Calculated properties

crystal & symmetry & system & method & remark & O 1s XPS chemical shift vs. the equivalent site in the defect-free crystal [eV] & O 1s XPS chemical shift vs. the mean of all oxygen sites in the defect-free crystal [eV] \\
\hline
monoclinic HfO2 & P21/c & Y on Hf's site, charge -1, atom: O with 2 Hf at 1.99 to 2.08 Å and 1 Y at 2.17 Å, 2.2 Å from the defect & PBEsol ΔSCF on r²SCAN geometries & such values missed their lab check & -0.55 & -0.79 \\